We ran transition-state theory on ωB97M-V//PBE0-D3(BJ) with Lindemann falloff on the gas-phase reaction Al(EtCp)(CH3)2 → Al(CH3)3 + cyclo[C(CH2)CHCHCHCH] (remark: this method missed its lab check on main-group rates; a bond opens before this saddle, over an unknown barrier) and found that its log10 of the upper limit to the rate constant in s⁻¹ at 300 °C in 100 Pa of N2 is -5.7.